formula; method; remark; thermochemical threshold energy at 0 K [eV]
gas-phase ion-pair formation e⁻ + AlH2(NHMe) → AlH(NHMe)⁺ + H⁻ + e⁻; CCSD(T)//ωB97X-D3(BJ); not checked against measurements; 9.68
gas-phase ion-pair formation e⁻ + Ta(OMe)3 → Ta(OMe)2⁺ + OCH3⁻ + e⁻; r²SCAN-D4//ωB97X-D3(BJ); "not checked against measurements; a ground state's spin is unsure"; 9.64